- RuCuZn₂, thin (110)-oriented layer, about 8 Å thick: AM05 work function Φ 4.36 eV
- Ag₈Al (1 0 0) (I4/mmm), 8.5 Å film: r2SCAN work function Φ 4.22 eV
- Y3Rh2Sn, (101) film, about 10 Å thick (on the ordered crystal's own axes), with Co for the outermost Rh: BLYP work function Φ 2.37 eV
- MgSc3Au2 (P4/mmm), (110) surface, 9.7 Å film: PBEsol work function Φ 3.85 eV